Computed values

r²SCAN run on Sc2MnAgC (space group #123), neutral V_Ag, 30 atoms per supercell (remark: not the ground state) finished: average nearest-neighbor outward relaxation at the defect site = -0.013 Å, maximum displacement of a host atom from its unrelaxed position = 0.025 Å
r²SCAN run on RhAu2Bi4 (space group #12), neutral Rh_Au (next to 2 Au and 6 Bi), 28 atoms per supercell finished: average nearest-neighbor outward relaxation at the defect site = -0.139 Å, maximum displacement of a host atom from its unrelaxed position = 0.278 Å
r²SCAN run on Au4InSb (space group #13), neutral In_Au (site 2 of 2), 24 atoms per supercell finished: average nearest-neighbor outward relaxation at the defect site = 0.051 Å, maximum displacement of a host atom from its unrelaxed position = 0.256 Å
r²SCAN run on PdCu4In (space group #216), neutral Pd_In, 24 atoms per supercell finished: average nearest-neighbor outward relaxation at the defect site = -0.021 Å, maximum displacement of a host atom from its unrelaxed position = 0.034 Å
r²SCAN run on TiMnCoGa (space group #216), neutral Ga_Ti, 32 atoms per supercell (remark: doubtful) finished: average nearest-neighbor outward relaxation at the defect site = -0.061 Å, maximum displacement of a host atom from its unrelaxed position = 0.119 Å
r²SCAN run on MoNiB2 (space group #62), neutral V_Ni, 32 atoms per supercell finished: average nearest-neighbor outward relaxation at the defect site = -0.051 Å, maximum displacement of a host atom from its unrelaxed position = 0.107 Å
PBEsol run on Ba2Sr3Ga5Sn (space group #187), neutral V_Ga (3-fold site), 33 atoms per supercell finished: average nearest-neighbor outward relaxation at the defect site = -0.130 Å, maximum displacement of a host atom from its unrelaxed position = 0.138 Å
r²SCAN run on FePtPdNi (space group I-4m2), neutral Fe-on-Ni antisite, 32-atom cell finished: average nearest-neighbor outward relaxation at the defect site = 0.016 Å, maximum displacement of a host atom from its unrelaxed position = 0.037 Å
r²SCAN run on V3Mo2Pd (space group P4/mmm), neutral Mo-on-V antisite (next to 4 Mo, 4 Pd and 6 V), 24-atom cell finished: average nearest-neighbor outward relaxation at the defect site = 0.031 Å, maximum displacement of a host atom from its unrelaxed position = 0.148 Å
r²SCAN run on Ca2Pd3AuGa4 (space group #115), neutral V_Pd (4-fold site), 30 atoms per supercell finished: average nearest-neighbor outward relaxation at the defect site = -0.103 Å, maximum displacement of a host atom from its unrelaxed position = 0.160 Å
r²SCAN run on TlAlMo2O8 (space group #164), neutral V_Mo, 36 atoms per supercell finished: average nearest-neighbor outward relaxation at the defect site = -0.300 Å, maximum displacement of a host atom from its unrelaxed position = 1.045 Å
r²SCAN+D3(BJ) run on Hf2Zr2Se5Te3 (space group #156), neutral V_Se (site 5 of 5), 36 atoms per supercell finished: average nearest-neighbor outward relaxation at the defect site = 0.332 Å, maximum displacement of a host atom from its unrelaxed position = 0.344 Å
PBEsol run on Cs3SnPSe7 (space group #2), neutral V_Cs (9-fold site), 24 atoms per supercell finished: average nearest-neighbor outward relaxation at the defect site = -0.082 Å, maximum displacement of a host atom from its unrelaxed position = 0.630 Å
r²SCAN run on AuCu4 (space group #12), neutral V_Au, 30 atoms per supercell finished: average nearest-neighbor outward relaxation at the defect site = -0.077 Å, maximum displacement of a host atom from its unrelaxed position = 0.094 Å
r²SCAN run on Pb4Sn3S6Se (space group Cm), neutral Pb vacancy (site 1 of 4), 42-atom cell finished: average nearest-neighbor outward relaxation at the defect site = 0.174 Å, maximum displacement of a host atom from its unrelaxed position = 0.451 Å
r²SCAN run on Sr2FeTaO6 (space group #225), neutral V_O, 30 atoms per supercell (remark: not the ground state) finished: average nearest-neighbor outward relaxation at the defect site = 0.025 Å, maximum displacement of a host atom from its unrelaxed position = 0.193 Å
r²SCAN run on Sc2SeS (space group #160), neutral V_Sc (site 2 of 2), 52 atoms per supercell finished: average nearest-neighbor outward relaxation at the defect site = 0.033 Å, maximum displacement of a host atom from its unrelaxed position = 0.108 Å
r²SCAN+D3(BJ) run on Ti3VTe8 (space group R-3m), neutral Ti vacancy, 24-atom cell finished: average nearest-neighbor outward relaxation at the defect site = -0.030 Å, maximum displacement of a host atom from its unrelaxed position = 0.988 Å
r²SCAN run on Sr2LaNbN4 (space group Pmn21), neutral N vacancy (site 2 of 3), 32-atom cell (remark: doubtful: the result may have an error that comes from the set-up or the analysis) finished: average nearest-neighbor outward relaxation at the defect site = 0.193 Å
r²SCAN run on Fe2ZnGa (space group #123), neutral V_Zn, 32 atoms per supercell finished: average nearest-neighbor outward relaxation at the defect site = -0.056 Å, maximum displacement of a host atom from its unrelaxed position = 0.187 Å
r²SCAN run on CuZn2P2O8 (space group #2), neutral V_Zn, 26 atoms per supercell finished: average nearest-neighbor outward relaxation at the defect site = 0.203 Å, maximum displacement of a host atom from its unrelaxed position = 0.721 Å
r²SCAN run on SnGe10Si (space group #156), neutral Ge_Sn, 48 atoms per supercell finished: average nearest-neighbor outward relaxation at the defect site = -0.123 Å, maximum displacement of a host atom from its unrelaxed position = 0.151 Å
HSE06 run on Sn3Si3N8 (space group #5), neutral V_Sn (site 2 of 2), 28 atoms per supercell finished: average nearest-neighbor outward relaxation at the defect site = -0.067 Å, maximum displacement of a host atom from its unrelaxed position = 0.206 Å
r²SCAN run on TiIr4Zn2Ga (space group #123), neutral V_Ti, 32 atoms per supercell finished: average nearest-neighbor outward relaxation at the defect site = -0.011 Å, maximum displacement of a host atom from its unrelaxed position = 0.045 Å